DFT results

With r2SCAN+rVV10, we obtain for orthorhombic Sr<sub>3</sub>GeSe<sub>4</sub> (#31) a C44 of 15.3 GPa, a C55 of 11.4 GPa and a C66 of 13.7 GPa.